La2Ag3InAl4 (P-4m2), Zn substituting for Ag (5-fold site), 1 in 12
functional: N12
electronic density of states near the Fermi level (within about 0.4 eV): 0.484 states/eV per atom

rhombohedral Ca5 S8 Y3 (R-3m), Pb_Ca center (site 1 of 3), 1 out of 10
functional: SOGGA11
electronic density of states near the Fermi level (within about 0.4 eV): 0.276 states/eV per atom

tetragonal Ba3 In8 La2 Sr3 (I4/mmm)
functional: DFT-HSE06
electronic density of states near the Fermi level (within about 0.4 eV): 0.513 states/eV per atom

rhombohedral Hf1 N4 Ti2 Zr1 (R-3m), Ta_Hf center, 1 out of 4
functional: DFT-HSE06
electronic density of states near the Fermi level (within about 0.4 eV): 0.317 states/eV per atom

orthorhombic Ag1 Sc2 Zn1 (Pmma)
functional: DFT-PBEsol
electronic density of states near the Fermi level (within about 0.4 eV): 0.916 states/eV per atom

BaNbNiAs2 (I-4m2), neutral Ba vacancy, 25-atom cell
functional: r²SCAN+rVV10
electronic density of states near the Fermi level (within about 0.4 eV): 0.552 states/eV per atom

tetragonal Al2 Cu5 Ni1 (P4/mmm)
functional: HSE03
electronic density of states near the Fermi level (within about 0.4 eV): 0.285 states/eV per atom

tetragonal Ca1 Sb1 Sc1 (P4/nmm)
functional: GAM
electronic density of states near the Fermi level (within about 0.4 eV): 0.981 states/eV per atom

Ca2Cu3ZnGe4 (P-4m2), neutral Cu-on-Ge antisite (site 2 of 3), 30-atom cell
functional: DFT-r2SCAN
electronic density of states near the Fermi level (within about 0.4 eV): 0.316 states/eV per atom

trigonal Al1 Co2 Si2 (P-3m1), Sc_Al center, 1 out of 9
functional: optB88-vdW
electronic density of states near the Fermi level (within about 0.4 eV): 0.348 states/eV per atom

tetragonal Bi3 Pd12 Pt1 (P4/mmm)
functional: MS-B86bl
electronic density of states near the Fermi level (within about 0.4 eV): 0.787 states/eV per atom

monoclinic Nb5 Te1 (C2/m), Se_Te center, 1 out of 4
functional: DFT-HSE06
electronic density of states near the Fermi level (within about 0.4 eV): 0.535 states/eV per atom

hexagonal Ag4 Mg6 Y1 (P-6m2), neutral v_Ag center (9-fold site), calculated in a cell of 33 atoms
functional: GAM
electronic density of states near the Fermi level (within about 0.4 eV): 0.443 states/eV per atom

tetragonal As2 Nb1 Si2 Ti1 (P4mm), Mo_Ti center, 1 out of 4
functional: vdW-DF2
electronic density of states near the Fermi level (within about 0.4 eV): 0.294 states/eV per atom

MgRhPdZn (F-43m), Ca substituting for Mg, 1 in 8
functional: rev-vdW-DF2
electronic density of states near the Fermi level (within about 0.4 eV): 0.323 states/eV per atom

orthorhombic Ca1 Pd4 Sb3 Sr2 (C222), In_Pd center (site 2 of 3), 1 out of 12
functional: r²SCAN+D3(BJ)
electronic density of states near the Fermi level (within about 0.4 eV): 0.381 states/eV per atom